PBEsol+U predicts that Cu5Sc5O13 (P1, #1) (remark: without LO-TO splitting) has an ω_max(Γ) of 661 1/cm. r2SCAN gives Ag3BiSe4 (C2/m) (remark: without LO-TO splitting) an ω_max(Γ) of 191 1/cm.